Task: estimate the DFT (PBE) result for a (11-20)-oriented surface of rhombohedral Mg1 Ni1 O2 in R-3m, #166 (4.5 Å film).
Answer: IP 3.60 eV

Task: estimate the PBEsol+U result for a two-dimensional crystal of monoclinic ordered W0.5Mo0.5O2 in Cm, #8 (2 layers).
Answer: IP 6.49 eV